Calculated properties

* β-SiC, silicon-site indium, charge -1: HSE (remark: from a small supercell, whose images affect the defect strongly) on-site force constant of In (in any direction) 21.0 eV/Å²